Simulation summary

Task: estimate the ωB97M-V//ωB97X-D3(BJ) result for the gas-phase dissociation HfI(NMe2)2 → Hf(NMe2)2 + I (remark: not checked against measurements).
Answer: bond dissociation energy at 0 K 3.59 eV

Q: What does ωB97M-V//ωB97X-D3(BJ) give for the gas-phase dissociation MoOCl(OEt) → MoOCl + OEt (remark: not checked against measurements; a structure keeps a stray imaginary mode)?
A: The bond dissociation energy at 0 K is 4.07 eV.

Task: estimate the ωB97M-V//ωB97X-D3(BJ) result for the gas-phase dissociation TiCl2(OH)2 → TiCl(OH)2 + Cl (remark: not checked against measurements).
Answer: bond dissociation energy at 0 K 3.87 eV

Q: What does r²SCAN-D4//ωB97X-D3(BJ) give for the unimolecular decomposition of PbBr2(g) to PbBr(g) and Br(g) (remark: not checked against measurements)?
A: The bond dissociation energy at 0 K is 2.99 eV.

Task: estimate the CCSD(T)//ωB97X-D3(BJ) result for the unimolecular decomposition of WF4(g) to WF3(g) and F(g) (remark: not checked against measurements; a ground state's spin is unsure).
Answer: bond dissociation energy at 0 K 5.45 eV

Q: What does B2GP-PLYP-D3(BJ)//ωB97X-D3(BJ) give for the unimolecular gas-phase decomposition of Ta(OH) to Ta + OH (remark: not checked against measurements; includes a large, rough spin-orbit shift; spin-contaminated; an atom's spin-orbit lowering may be too small)?
A: The bond dissociation energy at 0 K is 4.69 eV.

Q: What does r²SCAN-D4//ωB97X-D3(BJ) give for the gas-phase dissociation Mo(iPrCp)2H → Mo(iPrCp)2 + H (remark: not checked against measurements)?
A: The bond dissociation energy at 0 K is 2.63 eV.

Task: estimate the ωB97M-V//ωB97X-D3(BJ) result for the unimolecular decomposition of MnI2(g) to MnI(g) and I(g) (remark: not checked against measurements).
Answer: bond dissociation energy at 0 K 3.27 eV

Q: What does B2GP-PLYP-D3(BJ)//ωB97X-D3(BJ) give for the gas-phase dissociation Mo(CO)(N2) → Mo(N2) + CO (remark: not checked against measurements; a ground state's spin is unsure; a ligand is only loosely held, with no true bond)?
A: The bond dissociation energy at 0 K is 1.26 eV.

Task: estimate the B2GP-PLYP-D3(BJ)//ωB97X-D3(BJ) result for the gas-phase dissociation GeH3(OH) → GeH2(OH) + H (remark: not checked against measurements).
Answer: bond dissociation energy at 0 K 3.46 eV

Q: What does B2GP-PLYP-D3(BJ)//ωB97X-D3(BJ) give for the gas-phase dissociation SbH2Ph → SbHPh + H (remark: not checked against measurements)?
A: The bond dissociation energy at 0 K is 2.66 eV.

Q: What does B2GP-PLYP-D3(BJ)//ωB97X-D3(BJ) give for the gas-phase dissociation Te(NCO)2 → Te(NCO) + NCO (remark: not checked against measurements)?
A: The bond dissociation energy at 0 K is 2.59 eV.

Task: estimate the CCSD(T)//ωB97X-D3(BJ) result for the gas-phase dissociation SnH2Me2 → SnH2Me + CH3 (remark: not checked against measurements).
Answer: bond dissociation energy at 0 K 2.96 eV

Q: What does PBE0-D3(BJ)//ωB97X-D3(BJ) give for the gas-phase dissociation GeCl3(StBu) → GeCl2(StBu) + Cl (remark: not checked against measurements)?
A: The bond dissociation energy at 0 K is 3.70 eV.

Q: What does ωB97M-V//ωB97X-D3(BJ) give for the unimolecular decomposition of FeCl3(g) to FeCl2(g) and Cl(g) (remark: not checked against measurements)?
A: The bond dissociation energy at 0 K is 2.15 eV.

Task: estimate the CCSD(T)//ωB97X-D3(BJ) result for the gas-phase dissociation SnMe2(NH2) → SnMe2 + NH2 (remark: not checked against measurements).
Answer: bond dissociation energy at 0 K 2.08 eV